silver indium telluride [P-4m2, No. 115], pressure: 1.5 GPa
functional: MS2
remark: doubtful: the gap is so narrow that the bands may be crossed or inverted
computed minimum direct band gap: 0.085 eV
experiment: AgInTe2 (I-42d) at ambient pressure: smallest direct gap 1.12 eV (300 K, absorption)

Na3ScCl6 [P2_1/c, No. 14], (001) in-plane biaxial strain of -0.8%
functional: HSE06 hybrid DFT
computed minimum direct band gap: 5.709 eV

SnSiC2 [P-4m2], +1% biaxial strain in the (100) plane, other dimensions held
functional: HSE06@PBE
computed minimum direct band gap: 2.777 eV

Ge2STe [Pm, No. 6], (001) in-plane biaxial strain of +1%
functional: r²SCAN+rVV10
remark: doubtful: the gap is so narrow that the bands may be crossed or inverted
computed minimum direct band gap: 0.079 eV